DFT-PBE run on Hf2Zr2TiN5 (space group R-3m) (remark: doubtful: the k-mesh, or the interpolation on it, may be too coarse) finished: density of states within about 0.2 eV of the Fermi level = 0.356 states/eV per atom
DFT-PBE run on Mn2FeNi (space group P4/mmm) finished: density of states within about 0.2 eV of the Fermi level = 0.930 states/eV per atom, spin polarisation near the Fermi level = 35.69 %, largest spin moment on one atom = 3.405 μB
rev-vdW-DF2 run on MoTaTe4 (space group P-6m2), -1% biaxial strain in the (0001) plane finished: density of states within about 0.2 eV of the Fermi level = 0.591 states/eV per atom, energy relative to the unstrained cell = 2.462 meV/atom, mean in-plane stress, positive in tension = -1.443 GPa
DFT (LDA) run on 1T-PtSe2 (space group P-3m1, trigonal), (0001)-plane biaxial strain: -1.5% finished: density of states within about 0.2 eV of the Fermi level = 0.258 states/eV per atom
DFT-PBEsol run on TiSrB4C4 (space group P4/m, tetragonal), using the SrZrB4C4 cell parameters finished: density of states within about 0.2 eV of the Fermi level = 0.145 states/eV per atom
PBEsol+SOC run on ordered Ta0.5Nb0.5Al3 (space group P4/mmm, tetragonal), (001)-plane biaxial strain: +1% finished: density of states within about 0.2 eV of the Fermi level = 0.135 states/eV per atom
DFT-PBE run on rock salt TiN finished: density of states within about 0.2 eV of the Fermi level = 0.408 states/eV per atom, mean Fermi velocity = 7.234 10⁵ m/s
DFT-PBE run on TaHfC2 (space group R-3m, rhombohedral) finished: density of states within about 0.2 eV of the Fermi level = 0.227 states/eV per atom